Computed values

| crystal | system | method | remark | binding energy Eb (> 0 if bound) with respect to the F interstitial 6.6 Å deep in Si, for EF at the Si VBM [eV] | F binding energy referenced to an interstitial site 6.6 Å inside the Si (Fermi level at the center of the Si bandgap, positive if favorable) [eV] | BE vs. interstitial F at depth 6.6 Å in Si (EF at Si CB edge, positive = bound) [eV] |
|---|---|---|---|---|---|---|
| Si dangling bond plus F, back-bonded to two Si and one O, near the interface of a Hf0.5Zr0.5O2/SiO2 stack on Si(001) | interface 4 (lower Si(001) face in contact with SiO2), 0.5 Å into the Si | r²SCAN | one site in one model; the site was built around H, so may be tight; a lower structure may be missing; not checked against measurements | 3.18 | 3.55 | 3.58 |